DFT results

The four-layer ABC-stacked (cubic) inclusion on (0001) in hexagonal hafnium metal [P6₃/mmc, No. 194] (upper and lower faces combined) was studied in r2SCAN (remark: not checked against measurements), where its fault energy per unit area equals 665 mJ/m² and its unrelaxed fault energy equals 693 mJ/m². extra H atom at an interstitial site near the amorphous Al₂O₃/amorphous InGaZnO₄ interface (site in a-InGaZnO₄ at 0.5 Å from interface no. 1, bound to 1 O in the +1 state and to 1 Ga plus 1 Zn in the -1 state) was studied in HSE06 (remark: one site in one model), where its total spin magnetic moment (q = 0) equals 1 Bohr magnetons, its IAO-based partial atomic charge on H at total charge 0 equals 0.07 e and its maximum Hirshfeld spin moment on a single atom (H), charge state 0 equals 0.62 Bohr magnetons. Within r2SCAN-D4//ωB97X-D3(BJ), the gas-phase ion-pair formation e⁻ + InCl(NMe3) → In(NMe3)⁺ + Cl⁻ + e⁻ (remark: not checked against measurements) is found to have a 0 K thermochemical limit for the reaction of 5.89 eV. The reaction O-H* + Si2Cl6 → O-SiCl3* + SiHCl3 (first ligand exchange; SiCl3 = trichlorosilyl) on (101)-oriented alpha-cristobalite SiO₂ with a silanol number of 4.9 OH/nm2 (all single silanols) (A_cell = 1.63 nm²) was studied in HSE06-D3(BJ)//r2SCAN+rVV10, where its calculated band gap of the thin slab before the reaction step (surface states included) equals 7.75 eV, its top of the slab's occupied states referenced to vacuum before the step equals -9.19 eV, its lowest unoccupied eigenvalue of the slab prior to the step (E_vac = 0) equals -1.44 eV, its calculated gap between the highest occupied and lowest unoccupied levels of the thin slab at the transition state (surface states included) equals 4.45 eV, its calculated final-state band gap E_g of the thin slab (with surface states, without any gas-phase product) equals 7.53 eV and its vacuum-referenced highest occupied level of the reacted slab once any volatile product has desorbed equals -8.91 eV. Within B2GP-PLYP-D3(BJ)//ωB97X-D3(BJ), O⁻ formation from gaseous WO₂Br₂ by electron-induced ion-pair dissociation, leaving WOBr₂⁺ (remark: not checked against measurements) is found to have a 0 K thermochemical limit for the reaction of 14.25 eV. Within PBEsol on rescaled r2SCAN geometries, a self-supporting film (orientation (100), thickness 1.02 nm) of cubic scandium trialuminide [Pm3̄m, No. 221] (5 atomic planes, top and bottom surfaces terminated by aluminum) is found to have a Fermi-level DOS per atom of 0.338 states/(eV atom). Within HISS, nitrogen substituting for oxygen in amorphous InGaZnO₄ (parent site O, CN = 4: Ga 1.83 Å, In 2.11 Å, In 2.18 Å, In 2.27 Å, Fermi level: CBM, references: ½N₂, ½O₂) (remark: a learned potential made the glass; not checked against measurements, and a related check on crystals missed; one site in one model) is found to have an E^f (q = +1) of 6.43 eV and an E^f (q = -1) of 3.64 eV. Within r2SCAN+rVV10, the reaction Si2H6(g) → SiH3* + SiH3* (dissociative adsorption) at two top atoms that surface each other across a trough (bare Si and bare Si) on otherwise H-passivated Si(110) surface (in-plane supercell area 1.25 nm²) is found to have a length of the shorter of the two new Si–Si bonds in the product of 2.34 angstrom and a newly formed Si–Si bond length in the product (longer of two) of 2.35 angstrom. Within scalar-relativistic MP2, a neutral Be atom interacting with a neutral La atom in vacuum (collision: head-on, energy: CM frame, electronic state: lowest found) (remark: not checked against measurements; less sure, as one determinant describes the pair poorly) is found to have a distance of closest approach at 3 eV of 1.785 angstrom and a distance of closest approach at 300 eV of 0.599 angstrom. the reaction Mo(CH2CHCH2)Cp(CO)* → Mo(CH2CHCH2)(Cp)* + CO* on Mo(110) was studied in r2SCAN+rVV10//rev-vdW-DF2 (remark: the same calculation in rev-vdW-DF2 missed its lab check), where its transition-state energy relative to the adsorbed reactant equals 0.79 eV. Within r2SCAN+rVV10, a slab model of the orthorhombic Pca21 Hf₀.₅Zr₀.₅O₂ (101) surface (free-standing, 8 cation layers) (polarization along the c axis, alternating Hf/Zr layers, coverage of 5 H₂O per 37 Å² on each surface) (remark: not checked against measurements) is found to have an avg. cation Bader charge, cation layer no. 7 from positive polar face of 2.68 e and an avg. cation Bader charge, cation layer no. 8 from positive polar face of 2.70 e. Within LAK with a full core hole on r2SCAN geometries, an O atom (of a hydroxyl; neighbours In at 2.18 Å (which has 6 O), In at 2.22 Å (6 O), In at 2.38 Å (7 O); H at 0.980 Å; 0.98 Å from the defect) at interstitial H (charge +1; as a hydroxyl; nearest metals In at 2.6 Å, In at 2.7 Å, In at 2.7 Å, In at 3.0 Å and Ga at 3.0 Å) in amorphous oxide of In and Ga in the atomic ratio 1:1 (remark: such values missed their lab check; a learned potential made the glass; includes a lasting rearrangement of the glass) is found to have a shift in the O K-edge absorption threshold with respect to the same atom without the defect of 2.17 eV and an O K-edge XAS spectral centroid relative to that of the same atom in the absence of the defect of 1.22 eV. Within ωB97X-D3(BJ), gaseous SnO⁺ (doublet, cation of: tin monoxide) is found to have a zero-point energy correction of 0.041 eV and a harmonic frequency ω_e of 664 cm^-1. Within CCSD(T)//ωB97X-D3(BJ), the Br-loss channel forming CBr₂I⁻ in DEA to gaseous CBr₃I (remark: not checked against measurements) is found to have a 0 K thermochemical limit for the reaction of -0.19 eV. One triplet O2 molecule in hydrogenated amorphous silicon (a-Si:H) containing 10% hydrogen (H₁₂Si₁₀₈ supercell) (static structure, most stable location in one simulation box, center-to-nearest-atom distance in undisturbed glass: 2.67 Å, shortest contact: O···H 2.56 Å) was studied in r2SCAN+rVV10 (remark: a learned potential made the glass; the search can miss sites where the gas takes an electron or reacts; for the intact gas, which may also react with the glass), where its ω_harm of the guest (highest mode, fixed host) equals 1510 cm^-1, its 2nd highest harmonic frequency of the guest (host atoms fixed) equals 100 cm^-1, its 3rd highest harmonic frequency of the guest (host atoms fixed) equals 80 cm^-1, its 4th highest harmonic frequency of the guest (host atoms fixed) equals 70 cm^-1, its 5th highest harmonic frequency of the guest (host atoms fixed) equals 60 cm^-1 and its 6th highest harmonic frequency of the guest (host atoms fixed) equals 40 cm^-1. Within ωB97M-V/SMD//B3LYP-D4, Si-Si bond cleavage in SiF₃-Si(SiH₃)₃ (a cluster model of silicon) by OH⁻ in aqueous solution (1 M etchant, 3 more waters treated explicitly, associative channel) (remark: this method missed its lab check) is found to have an overall free-energy barrier ΔG‡ (25 °C, largest climb from the reactants or any earlier minimum) of 45.8 kJ/mol and a log10 of the per-bond transition state theory rate in s⁻¹ at 25 °C in 1 M etchant of 4.8. Within ωB97M-V//ωB97X-D3(BJ), gaseous HfBr(NMe2)3 (name: bromotris(dimethylamido)hafnium) is found to have an energy change of the cation on relaxation from the neutral geometry of -0.68 eV. initially bare InP(110), after adsorbing 6.1 HBr per nm² (1.47 nm² cell) was studied in r2SCAN+rVV10 (remark: a rebuilt layer, which a real surface needn't reach), where its mean net atomic charge (Bader) of added Br with 1 In neighbours equals -0.53 e and its d(Br-In), mean for added Br bonded to 1 In equals 2.501 angstrom. Within PBEsol on r2SCAN geometries, an Au-for-Ti substitution (AuTi) in tetragonal titanium trialuminide [I4/mmm, No. 139] (chemical potentials bounded by the elemental phases or spontaneous vacancy formation, competing compounds not considered) (remark: not checked against measurements) is found to have a dissolution energy of Au from bulk Au (Ti-rich) of 1.47 eV and a dissolution energy of Au from bulk Au (Al-rich) of -0.14 eV. Within r2SCAN+rVV10, the reaction Mo(NtBu)2(NMe2)2 → Mo(NtBu)2(NMe2)* + NMe2* (Mo(NtBu)2(NMe2)2 = bis(tert-butylimido)bis(dimethylamido)molybdenum) at a full inhibitor layer of trimethoxy(propyl)silane (bound by Si(nPr)(OMe)3 → SiC5H13O2* + CH2O* + ½ H2; 2.0 per nm²) on pristine W(110) (in-plane cell area 1.48 nm²) (remark: the inhibitors move aside, over an unknown barrier) is found to have a Bader charge of the reacting W atom at the transition state of 0.10 e, a Bader charge of the reacting Mo atom at the transition state of 1.96 e and a Bader charge of the reacting N atom at the transition state of -1.08 e. Within RPBE//rev-vdW-DF2, the reaction Ru(CH2CHCHCH2)(PhEt)(g) + 12 NH3(g) → Ru(s) + 12 HCN(g) + 20 H2(g) (PhEt: ethylbenzene) (remark: this method missed its lab check, putting depositions too far uphill) is found to have a ZPE-uncorrected reaction energy (electronic energies only) of 23.79 eV, a reaction Gibbs energy at 200 °C with all gaseous species at partial pressures of 1 bar of 7.00 eV, a reaction Gibbs energy at 300 °C with all gaseous species at partial pressures of 1 bar of 4.46 eV and a reaction Gibbs energy at 400 °C with all gaseous species at partial pressures of 1 bar of 1.86 eV. substitutional Fe on the In site near the amorphous Al₂O₃/bixbyite In₂O₃(001) interface (3.7 Å from interface 1, on the bixbyite In₂O₃ side) was studied in TASK (remark: one site in one model; shallow levels aren't counted), where its net charge of the most stable defect state at E_F − E_V = 0 in bixbyite In₂O₃ equals 1 e and its stable defect charge at E_F − E_VBM = E_g in bixbyite In₂O₃ equals 0.00 e. Within scalar-relativistic CCSD(T), a neutral Na atom interacting with a neutral Kr atom in vacuum (lowest potential curve found, separated-atom asymptote set to zero) (remark: not checked against measurements) is found to have an interaction energy ΔE_int at 1.8 Å of 4.940 eV, an interaction energy ΔE_int at 2 Å of 2.426 eV, an interaction energy ΔE_int at 2.2 Å of 1.219 eV, an interaction energy ΔE_int at 2.4 Å of 0.642 eV, an interaction energy ΔE_int at 2.6 Å of 0.362 eV and an interaction energy ΔE_int at 2.8 Å of 0.221 eV. *BCl₃ → *BCl₂ + *Cl over Co(0001) was studied in harmonic transition-state theory on optB88-vdW//rev-vdW-DF2 (remark: the same calculation in rev-vdW-DF2 missed its lab check on barriers), where its log10 of the forward rate constant in s⁻¹ at 200 °C equals 12.1, its log10 of the forward rate constant in s⁻¹ at 300 °C equals 12.2, its log10 of the forward rate constant in s⁻¹ at 400 °C equals 12.3, its log10(k_rev/s⁻¹) at 300 °C, per site at unit coverages equals 7.1 and its log10 of the reactive uptake coefficient per gas-surface collision at T = 300 °C equals 0.0.